Calculations on KCoF3 in P4/mmm (+1.5% uniaxial strain along [001]) with SevenNet-l3i5 (machine-learned potential) yield a ΔE vs. the undeformed cell of 0.891 meV per atom and a uniaxial normal stress (compression negative) of 1.344 GPa.

With MACE-MPA-0 (machine-learned potential), we obtain for monoclinic SrPb$_{5}$Te$_{6}$ in C2/m, monoclinic (under biaxial strain of +3% in the (001) plane) a ΔE vs. the undeformed cell of 9.844 meV per atom and an average in-plane normal stress (+ tensile, − compressive) of 1.434 GPa.

With MACE-MPA-0 (machine-learned potential), we obtain for PdSn3 in Pmmn (+0.5% biaxial strain in the (001) plane) a ΔE vs. the undeformed cell of 0.231 meV per atom and an average in-plane normal stress (+ tensile, − compressive) of 0.305 GPa.

Calculations on cubic Li$_{6}$PO$_{5}$I in F$\bar{4}$3m, cubic (under biaxial strain of +1% in the (001) plane) with MS0 yield a ΔE vs. the undeformed cell of 0.055 meV per atom and an average in-plane normal stress (+ tensile, − compressive) of 1.164 GPa.

With DFT (PBEsol), we obtain for orthorhombic InGa$_{3}$Al$_{2}$N$_{6}$ in C222, orthorhombic (under biaxial strain of -2% in the (001) plane) a ΔE vs. the undeformed cell of 7.274 meV per atom and an average in-plane normal stress (+ tensile, − compressive) of -5.127 GPa.

With DFT (PBEsol), we obtain for MnCo7 in Fm-3m (-1% biaxial strain in the (001) plane) (remark: doubtful) a ΔE vs. the undeformed cell of 1.998 meV per atom.

With rev-vdW-DF2, we obtain for MnTe2 in Cmce (+0.8% biaxial strain in the (001) plane) a ΔE vs. the undeformed cell of 0.423 meV per atom and an average in-plane normal stress (+ tensile, − compressive) of 0.346 GPa.

Calculations on monoclinic trimagnesium diphosphide in C2/m, monoclinic (under biaxial strain of -2.4% in the (001) plane) with SevenNet-0 (machine-learned potential) yield a ΔE vs. the undeformed cell of 8.600 meV per atom and an average in-plane normal stress (+ tensile, − compressive) of -2.913 GPa.

Calculations on monoclinic CoPtNi$_{6}$Si$_{8}$ in Pm, monoclinic (-3% biaxial strain in (001), no Poisson relaxation) with GFN1-xTB (tight binding) (remark: doubtful: it relaxed to a cell whose proportions differ from the given one's by over 8%) yield a ΔE vs. the undeformed cell of 16.37 meV per atom and an average in-plane normal stress (+ tensile, − compressive) of -7.215 GPa.

With r2SCAN meta-GGA, we obtain for ilmenite-type LN in R$\bar{3}$, rhombohedral (+2.25% uniaxial strain parallel to [1$\bar{1}$00]) a ΔE vs. the undeformed cell of 2.558 meV per atom and a uniaxial normal stress (compression negative) of 3.410 GPa.

Calculations on monoclinic ditungsten pentoxide in C2/c, monoclinic (under biaxial strain of -2% in the (001) plane) with PET-MAD-S 1.6 (machine-learned potential) yield a ΔE vs. the undeformed cell of 10.82 meV per atom and an average in-plane normal stress (+ tensile, − compressive) of -6.706 GPa.

Calculations on FePt5 in C2/m (+1% biaxial strain in the (100) plane) with PET-OMat-S (machine-learned potential) yield a ΔE vs. the undeformed cell of 2.120 meV per atom and an average in-plane normal stress (+ tensile, − compressive) of 2.167 GPa.

Calculations on trigonal TiRuPt$_{2}$Si$_{5}$ in P3m1, trigonal (+0.75% uniaxial strain parallel to [0001]) with MACE-MPA-0 (machine-learned potential) yield a ΔE vs. the undeformed cell of 0.406 meV per atom and a uniaxial normal stress (compression negative) of 1.079 GPa.

Calculations on WHfS2Te2 in P-3m1 (-1% biaxial strain in the (0001) plane) with r²SCAN+D3(BJ) (remark: doubtful) yield a ΔE vs. the undeformed cell of 3.222 meV per atom.

With DFT (PBEsol), we obtain for high-temperature barium metasilicate (under biaxial strain of -2.4% in the (100) plane) a ΔE vs. the undeformed cell of 6.842 meV per atom and an average in-plane normal stress (+ tensile, − compressive) of -2.762 GPa.

Calculations on orthorhombic-I HfO2 in Pbca (+2% uniaxial strain along [100], other dimensions held) with DFT (PBEsol) yield a ΔE vs. the undeformed cell of 5.081 meV per atom and a uniaxial normal stress (compression negative) of 7.921 GPa.

Calculations on trigonal In$_{5}$GaP$_{3}$Sb$_{3}$ in P3m1, trigonal (-1.2% uniaxial strain parallel to [0001]) with SG4 yield a ΔE vs. the undeformed cell of 1.112 meV per atom and a uniaxial normal stress (compression negative) of -1.040 GPa.

Calculations on tetragonal Sr$_{3}$Ge$_{2}$O$_{7}$ in I4/mmm, tetragonal (-1.5% uniaxial strain parallel to [110]) with MACE-MPA-0 (machine-learned potential) yield a ΔE vs. the undeformed cell of 2.164 meV per atom and a uniaxial normal stress (compression negative) of -3.718 GPa.

Calculations on trigonal HgMg$_{2}$S$_{2}$Te in P3m1, trigonal (+1% uniaxial strain parallel to [0001]) with revTPSS yield a ΔE vs. the undeformed cell of 0.459 meV per atom and a uniaxial normal stress (compression negative) of 0.556 GPa.

With DFT (PBEsol), we obtain for orthorhombic SnGe$_{4}$Se$_{5}$ in Immm, orthorhombic (-1% uniaxial strain parallel to [001]) a ΔE vs. the undeformed cell of 0.649 meV per atom and a uniaxial normal stress (compression negative) of -0.865 GPa.

With PET-MAD-S 1.6 (machine-learned potential), we obtain for tetragonal ZrIr$_{6}$Al in P4/mmm, tetragonal (-2% uniaxial strain parallel to [001]) a ΔE vs. the undeformed cell of 4.866 meV per atom and a uniaxial normal stress (compression negative) of -5.275 GPa.

Calculations on ScPt2Ga7 in I4/mmm (-1.2% biaxial strain in the (110) plane) with r2SCAN meta-GGA (remark: doubtful) yield a ΔE vs. the undeformed cell of 2.491 meV per atom.

With MACE-MPA-0 (machine-learned potential), we obtain for Ag3InP2O8 in C2/m (+3% biaxial strain in the (001) plane) a ΔE vs. the undeformed cell of 7.218 meV per atom and an average in-plane normal stress (+ tensile, − compressive) of 2.841 GPa.

With CHGNet 0.3.0 (machine-learned potential), we obtain for copper(II) aluminate spinel (-1% uniaxial strain parallel to [001]) a ΔE vs. the undeformed cell of 0.238 meV per atom and a uniaxial normal stress (compression negative) of -0.648 GPa.

Calculations on orthorhombic LaTiNO$_{2}$ in I2$_{1}$2$_{1}$2$_{1}$, orthorhombic (under biaxial strain of +2% in the (001) plane) with PET-MAD-S 1.6 (machine-learned potential) yield a ΔE vs. the undeformed cell of 10.87 meV per atom and an average in-plane normal stress (+ tensile, − compressive) of 6.876 GPa.

Calculations on alpha-TeVO$_{4}$ (+1.5% biaxial strain in (100), no Poisson relaxation) with PET-OMat-S+D3(BJ) (machine-learned potential) yield a ΔE vs. the undeformed cell of 3.671 meV per atom and an average in-plane normal stress (+ tensile, − compressive) of 2.996 GPa.

Calculations on hexagonal Co$_{7}$Pd in P$\bar{6}$m2, hexagonal (under biaxial strain of +1% in the (10$\bar{1}$0) plane) with MEAM (force field) yield a ΔE vs. the undeformed cell of 2.989 meV per atom and an average in-plane normal stress (+ tensile, − compressive) of 3.988 GPa.

Calculations on B8 barium monoxide (under biaxial strain of -1% in the (10$\bar{1}$0) plane) with PET-MAD-S 1.6 (machine-learned potential) yield a ΔE vs. the undeformed cell of 1.459 meV per atom and an average in-plane normal stress (+ tensile, − compressive) of -1.179 GPa.

With DFT (PBEsol), we obtain for trigonal Cd$_{3}$Zn$_{5}$S$_{6}$Te$_{2}$ in P3m1, trigonal (under biaxial strain of -0.8% in the (0001) plane) a ΔE vs. the undeformed cell of 1.055 meV per atom and an average in-plane normal stress (+ tensile, − compressive) of -0.913 GPa.

With DFT (PBEsol), we obtain for tetragonal YSc$_{4}$Ir$_{5}$ in P4/mmm, tetragonal (under biaxial strain of +0.8% in the (001) plane) (remark: doubtful: the k-mesh, or the interpolation on it, may be too coarse) a ΔE vs. the undeformed cell of 2.038 meV per atom and an average in-plane normal stress (+ tensile, − compressive) of 2.506 GPa.

Calculations on tetragonal BaCu$_{2}$S$_{2}$ in I4/mmm, tetragonal ([001]–[100] shear strain: +1.8%) with r2SCAN meta-GGA yield a ΔE vs. the undeformed cell of 0.577 meV per atom and a shear stress σ$_{s}$ of 0.534 GPa.

With DFT (PBEsol), we obtain for rhombohedral Ag$_{6}$AsPO$_{8}$ in R3, rhombohedral (-4.5% biaxial strain in (10$\bar{1}$0), no Poisson relaxation) a ΔE vs. the undeformed cell of 32.94 meV per atom and an average in-plane normal stress (+ tensile, − compressive) of -8.820 GPa.